DFT results

LC-ωPBE-D3(BJ)/SMD//B3LYP-D4 gives the aqueous oxidation of the Si-H bond of Si(OSiH3)3-H (a cluster model of silicon's native oxide) by peracetic acid (3 further explicit waters, etchant at 1 mol/L, multistep oxidation) (remark: this method missed its lab check) a free energy of activation ΔG_act (25 °C, max. rise from reactants or any prior minimum) of 126.7 kJ/mol and a base-10 logarithm of the per-bond Eyring rate in s⁻¹ at 25 °C and an etchant concentration of 1 mol L⁻¹ of -9.4.
r2SCAN+rVV10 predicts that a neutral Ge atom on Ga's site in clean (11-20)-oriented GaN surface (A = 1.14 nm² per surface cell) (remark: the reference has a trapped carrier, so it depends on that one's depth) has a Bader charge of the Ge atom (in the top atomic layer) of 1.51 e, a Bader charge of the Ge atom (in the second atomic layer) of 2.06 e, a Bader charge of the Ge atom (in the third atomic layer) of 2.06 e, a Bader charge of the Ge atom (in the fourth atomic layer) of 2.06 e and a Bader charge of the Ge atom (in the fifth atomic layer) of 2.06 e.
ωB97M-V//ωB97X-D3(BJ) predicts that the gas-phase dissociative electron attachment e⁻ + AlMe(NCO) → Al(NCO)⁻ + CH3 (remark: not checked against measurements) has a 0 K thermochemical limit for the reaction of 1.29 eV.
RPBE-D3(0) on r2SCAN+rVV10 geometries predicts that one He atom on free-standing graphene with a Stone-Wales defect (remark: r2SCAN+rVV10 missed its lab check on the few such cases measured) has a physisorption binding energy Eb (negative for a bound state) of -0.028 eV.
PBEsol + Boltzmann transport gives Pmmn Cu3Al(100) roughened by a half-monolayer strip of its own atoms between two straight steps (steps about 15.4 Å apart, 138 Å² surface cell, with the a axis shorter than b) (remark: the same calculation in r2SCAN missed its lab check on pure metals) a fraction of drift momentum lost in surface scattering, 1 - p (0 if specular) of 0.440, a surface-scattering contribution to the resistivity–thickness product per surface, thick-film limit, averaged over current directions of 7.09 μΩ cm nm, a thick-film resistivity increase times thickness per surface for current along [001], parallel to the steps of 4.95 μΩ cm nm and a (ρ − ρ_bulk)·t per surface of a thick film (current along [010], ⊥ steps) of 9.25 μΩ cm nm.
HSE06 on r2SCAN geometries predicts that a Zn atom (with a share of the trapped electrons; neighbours O at 1.89 and 1.95 Å; nearest metal Ga at 2.34 Å; 2.74 Å from the defect) at interstitial H (charge -1; as a hydroxyl; nearest metals Ga at 2.4 Å, Zn at 2.5 Å, Ga at 2.5 Å, Zn at 2.7 Å and Zn at 2.8 Å) in amorphous InGaZnO4 (cooled at 3 K/ps) (remark: such values missed their lab check; a learned potential made the glass; it may ionize in a larger cell; metals trap two of the electrons, and in HSE06 such forms are almost never as stable as charge +1; includes a lasting rearrangement of the glass) has a zinc-67 quadrupolar coupling C_Q of 48.2 MHz and an electric-field-gradient (EFG) asymmetry η of 0.78.
optB88-vdW//rev-vdW-DF2 gives the reaction SiCl2I2* → SiClI2* + Cl* on Ni/Si-terminated NiSi(111) (remark: the same calculation in rev-vdW-DF2 missed its lab check; a lower path, on which other bonds change too, may exist; only an estimate, as no saddle converged) an activation energy from the adsorbed reactant of 0.49 eV and an ETS relative to the gas-phase reactant of -0.28 eV.
RPBE//rev-vdW-DF2 gives the reaction Co(acac)* → Co* + acac* on Co/Si-terminated CoSi(100) (acac: acetylacetonate) (remark: this method puts whole depositions too far uphill) a reaction energy for separately adsorbed reactants and products of 0.46 eV.
rev-vdW-DF2 predicts that an anti-aligned SnSe2-on-GaSe bilayer in the AbbA AcB registry (atomic planes listed from the bottom, A/B/C for anions, layers strained to share one in-plane unit cell) (remark: not checked against measurements; sensitive to the choice of valence shells) has an energy difference from the AbbA BaC stacking order of 72.66 meV per unit cell and an interlayer distance between facing atomic planes of 3.816 Å.
PBE0-D3(BJ)//ωB97X-D3(BJ) gives the gas-phase ligand exchange InCl3 + Si2H6 → InHCl2 + SiH3SiH2Cl (remark: not checked against measurements) an activation enthalpy at 298 K relative to the separated reactants on the singlet surface of 56.9 kJ/mol.
RPBE gives a single iridium atom adsorbed on the silicon-terminated (011) face of IrSi in the MnP structure (bulk-truncated surface, most stable termination) (remark: the same calculation in r2SCAN missed its lab check on pure metals' adatoms; the perfect crystal would probably distort at 0 K; a lower path may exist; the crystal distorts easily, so it may depend on the cell; may not be converged with the cell's size) an activation energy Q for [100] diffusion, formation plus migration, at exact stoichiometry and 300 °C of 2.61 eV.
r2SCAN-D4//ωB97X-D3(BJ) gives gaseous IrFCl⁻ (triplet, anion of: chlorofluoroiridium) (remark: the singlet is spin-contaminated, so the true gap is probably about twice this) a singlet–triplet splitting ΔEST (singlet minus triplet, no ZPE) of 0.39 eV.
r2SCAN+rVV10 on r2SCAN geometries predicts that cleavage through a sheet of Nb on Cu sites in the (111) plane of Cu (space group Fm-3m) (4.52 Nb atoms/nm² (1 per 4 primitive surface cells), charge-neutral supercell, cleaved between atomic layers 2.06 Å apart) (remark: the same calculation in r2SCAN missed its lab check) has a change in relaxed cleavage energy per niobium atom (energy of segregation from the crystal to the cleaved surface, negative means embrittlement) of -0.16 eV and a relative shift of the relaxed separation work from the pure-crystal value of -3.0 %.
RPBE predicts that adsorbed Co cluster of size n = 5 on Ag(111) (without surface reaction) (remark: the same calculation in r2SCAN+rVV10 missed its lab check) has an energy of the heaped or upright form less the flat-lying form of -0.39 eV.
HISS gives N on O's site in amorphous In-Ga-Zn oxide (In:Ga:Zn = 5:1:3) (at an O site originally bonded to Zn at 1.99 Å, In at 2.08 Å, Zn at 2.12 Å, In at 2.19 Å, Fermi level at the conduction band minimum, against ½N2 and ½O2) (remark: a learned potential made the glass; not checked against measurements, and a related check on crystals missed; a single hole may be bound too weakly; one site in one model; may include the glass's own relaxation) a formation energy in charge state 0 of 4.69 eV.
harmonic transition-state theory on RPBE//rev-vdW-DF2 predicts that the reaction Si2Cl6* → SiCl2SiCl3* + Cl* on Si-terminated CoSi2(111) precovered with 2.7 Co per nm² (1.12 nm² cell) (remark: an adsorbate has partly split; DFT didn't follow the whole path; the saddle is mainly another motion than the bond's breaking) has a log10 of the reverse rate constant in s⁻¹ at 300 °C, per site at unit coverages of 0.0.
PBEsol on r2SCAN+rVV10 geometries predicts that a free-standing (010) film of 5 cation layers cut from monoclinic (P21/c) HfO2 (bare) (remark: not checked against measurements; it may have no barrier to the lower form; only metastable) has an E_surf (mean of both faces) of 1.8 J m-2, a total energy relative to the bulk m-phase (P21/c) of 598.6 meV per cation and a magnitude of the vacuum-level step across the film of 0.06 eV.
LAK ΔSCF on r2SCAN geometries predicts that a Mo atom (bonded to 1 O at 2.22 Å, 10 Mo at 2.66 to 3.30 Å and 1 Si at 2.97 Å; in the electrode's outer plane) in a stack of Mo(110)/a-SiO2/Mo(110) stack with 1.8 extra O atoms per nm² (remark: atoms' shifts narrowly missed their lab check; one small model of the interface; the stack has a lower, rebuilt form) has a Fermi-level-referenced Mo 3d5/2 binding energy (calibrated with one measured line) of 228.15 eV and a Mo 3d BE shift vs. the electrode-interior average of 0.03 eV.
LAK + Boltzmann transport with a constant relaxation time predicts that B6 Ni12 Sr1 (space group R-3m) (DFT-r2SCAN optimised crystal structure) (remark: the same calculation in r2SCAN missed its lab check on Hall coefficients for a constant mean free path) has an ordinary RH (B ∥ a, B → 0, 295 K) of -1.42 ×10⁻¹⁰ m³/C, an initial slope dρ_H/dB of the ordinary Hall resistivity at 295 K for B ∥ c (negative if electron-like) of -0.785 ×10⁻¹⁰ m³/C and an orientationally averaged weak-field ordinary Hall coefficient at 295 K of -1.21 ×10⁻¹⁰ m³/C.
DFT-PBEsol predicts that Cu at the Σ5 (310)[001] symmetric tilt grain boundary of Rh (fcc) (solute coverage 1.09 atoms/nm²) (remark: the same calculation in r2SCAN missed its lab check) has an energy change on moving the solute from its most stable bulk Rh site to the most stable segregation site (negative if bound) of -0.21 eV.
r2SCAN+rVV10 predicts that wurtzite GaN with Sc on 8.33% of the cation sites (stress-free, one quasi-random Ga44Sc4N48 cell) has a mean in-plane Born effective charge of Ga (plane normal to c) of 2.65 e, a mean transverse (Born) effective charge Z*T of Ga for displacement and polarization along c of 2.78 e, a mean in-plane Born effective charge of Sc (plane normal to c) of 2.98 e, a mean transverse (Born) effective charge Z*T of Sc for displacement and polarization along c of 3.25 e, a mean in-plane Born effective charge of N (plane normal to c) of -2.68 e and a mean transverse (Born) effective charge Z*T of N for displacement and polarization along c of -2.82 e.
rev-vdW-DF2 predicts that the fragmentation of adsorbed Mo(PF3)2 into Mo(PF3) and PF3 adspecies on Si-terminated t-MoSi2(112) has a length of the breaking Mo-P bond in the transition state of 3.56 Å, a transition-state imaginary-mode wavenumber with immobile slab atoms, sign dropped of 42 1/cm, a net QTAIM charge on the adsorbate in the transition state of -0.11 e and a zero-point energy contribution to the forward activation barrier of -0.05 eV.
scalar-relativistic ωB97M-V gives an isolated pair of neutral Si and Mo atoms (lowest electronic state found, relative to the separate atoms) (remark: not checked against measurements) a V(r = 1.8 Å) of 0.153 eV, a V(r = 2 Å) of -1.479 eV and a V(r = 2.2 Å) of -1.785 eV.
r2SCAN+rVV10//rev-vdW-DF2 predicts that the reaction Mo((CH3)3CNH2)((CH3)3CN)N* → Mo((CH3)3CN)N* + (CH3)3CNH2* on Mo/N-terminated β-Mo2N(001) (remark: this method puts whole depositions too far uphill; the program warned about an electronic state) has a reaction energy for separately adsorbed reactants and products of -0.08 eV.